DFT results

Compound	Case	Functional	Remark	Result
indium gallium oxide (amorphous, 3 In per 1 Ga)	O atom (bonded to 2 In and 2 Ga; 3.88 Å from the defect) at two interstitial H from a split H2 (charge 0; as one H on metal and a hydroxyl; the metals nearest to either H are In at 1.9 Å, In at 2.4 Å, Ga at 2.4 Å, In at 2.5 Å and In at 2.9 Å)	DFT-r2SCAN	such values missed their lab check; a learned potential made the glass	quadrupole coupling C_Q of ¹⁷O 2.58 MHz; field-gradient asymmetry η 0.47
amorphous In-Ga-Zn oxide (In:Ga:Zn = 10:1:1)	O atom (bonded to 2 In and 2 Zn at 2.01 to 2.20 Å), defect-free, quenched sample 6	r2SCAN with semicore states	such values missed their lab check; a learned potential made the glass; the sign means little, as η is near 1	quadrupole coupling C_Q of ¹⁷O 2.53 MHz
amorphous In-Ga oxide (In:Ga = 2:1)	O atom (bonded to 4 In at 2.13 to 2.27 Å), defect-free, quenched sample 7	r2SCAN with semicore states	such values missed their lab check; a learned potential made the glass	quadrupole coupling C_Q of ¹⁷O -1.55 MHz
indium gallium oxide (amorphous, 1 In per 2 Ga)	O atom (bonded to 2 In and 1 Ga; 3.73 Å from the defect) at an O vacancy holding one H (charge -1; as H on metal; the missing O was bonded to 3 In and 1 Ga; nearest metals Ga at 1.8 Å, In at 2.2 Å, In at 2.4 Å, In at 2.7 Å and Ga at 2.8 Å)	HSE06 on r2SCAN geometries	such values missed their lab check; a learned potential made the glass; metals trap two of the electrons, and in HSE06 such forms are almost never as stable as charge +1; includes a lasting rearrangement of the glass	quadrupole coupling C_Q of ¹⁷O 6.48 MHz
amorphous oxide with a metal composition of In:Ga:Zn = 2:1:3	O atom (bonded to 4 Zn; 3.30 Å from the defect) at an O vacancy holding one H (charge -1; as H on metal; the missing O was bonded to 1 Ga and 3 Zn; nearest metals Ga at 1.8 Å, Zn at 1.9 Å, Zn at 2.5 Å, Zn at 2.9 Å and Zn at 3.3 Å)	HSE06 on r2SCAN geometries	such values missed their lab check; a learned potential made the glass; it may ionize in a larger cell; metals trap two of the electrons, and in HSE06 such forms are almost never as stable as charge +1	quadrupole coupling C_Q of ¹⁷O 2.65 MHz
amorphous oxide with a metal composition of In:Ga:Zn = 1:3:6	O atom (bonded to 2 Ga and 1 Zn at 1.84 to 2.16 Å), defect-free, quenched sample 5	LAK on r2SCAN geometries	such values missed their lab check; a learned potential made the glass; the sign means little, as η is near 1	quadrupole coupling C_Q of ¹⁷O 4.19 MHz
gallium zinc oxide (amorphous, 1 Ga per 1 Zn)	O atom (bonded to 2 Ga and 2 Zn; 3.11 Å from the defect) at interstitial H (charge -1; as a hydroxyl; nearest metals Zn at 2.2 Å, Zn at 2.4 Å, Ga at 2.5 Å, Ga at 3.0 Å and Ga at 3.0 Å)	HSE06 on r2SCAN geometries	such values missed their lab check; a learned potential made the glass; metals trap two of the electrons; includes a lasting rearrangement of the glass; the sign means little, as η is near 1	quadrupole coupling C_Q of ¹⁷O -3.05 MHz
indium zinc oxide (amorphous, 1 In per 3 Zn)	O atom (bonded to 1 In and 3 Zn; 3.27 Å from the defect) at interstitial H (charge +1; as a hydroxyl; nearest metals Zn at 2.2 Å, Zn at 2.3 Å, Zn at 2.5 Å, Zn at 2.7 Å and Zn at 2.7 Å)	LAK on r2SCAN geometries	such values missed their lab check; a learned potential made the glass	quadrupole coupling C_Q of ¹⁷O -2.10 MHz
amorphous oxide with a metal composition of In:Ga:Zn = 1:4:1	O atom (bonded to 2 Ga and 1 Zn; 3.90 Å from the defect) at interstitial H (charge -1; as a hydroxyl; nearest metals Ga at 2.3 Å, Ga at 2.4 Å, Ga at 2.6 Å, Ga at 2.7 Å and Ga at 2.8 Å)	DFT-r2SCAN	such values missed their lab check; a learned potential made the glass; metals trap two of the electrons, and in HSE06 such forms are almost never as stable as charge +1; includes a lasting rearrangement of the glass	quadrupole coupling C_Q of ¹⁷O 5.65 MHz; field-gradient asymmetry η 0.71
amorphous Ga2O3	O atom (bonded to 3 Ga; 2.70 Å from the defect) at an O vacancy (charge 0; the missing O was bonded to 3 Ga; nearest metals Ga at 1.4 Å, Ga at 1.7 Å, Ga at 2.3 Å, Ga at 3.3 Å and Ga at 3.4 Å)	DFT-r2SCAN	such values missed their lab check; a learned potential made the glass; includes a lasting rearrangement of the glass	quadrupole coupling C_Q of ¹⁷O 6.59 MHz; field-gradient asymmetry η 0.38
indium gallium oxide (amorphous, 1 In per 1 Ga)	O atom (bonded to 1 In and 2 Ga; 2.55 Å from the defect) at an O vacancy with one H 3.2 Å away (charge -1; as H on metal; the missing O was bonded to 3 In and 1 Ga; the metals nearest to the vacant site are Ga at 1.7 Å, In at 1.8 Å, In at 2.5 Å, Ga at 3.6 Å and Ga at 3.7 Å)	LAK on r2SCAN geometries	such values missed their lab check; a learned potential made the glass; metals trap two of the electrons, and in HSE06 such forms are almost never as stable as charge +1	quadrupole coupling C_Q of ¹⁷O 4.26 MHz
underdense amorphous InGaZnO4 of density 5.24 g/cm³	O atom (neighbours Ga at 1.78 Å (which has 4 O), Ga at 1.89 Å (4 O), Zn at 1.93 Å (4 O); 3.51 Å from the defect) at an O vacancy with one H 4.2 Å away (charge -1; as H on metal; the missing O was bonded to 2 In and 1 Zn; the metals nearest to the vacant site are In at 1.6 Å, In at 1.8 Å, Zn at 2.2 Å, Zn at 2.6 Å and In at 3.4 Å)	HSE06 on r2SCAN geometries	such values missed their lab check; a learned potential made the glass; metals trap two of the electrons, and in HSE06 such forms are almost never as stable as charge +1	quadrupole coupling C_Q of ¹⁷O 5.34 MHz; field-gradient asymmetry η 0.48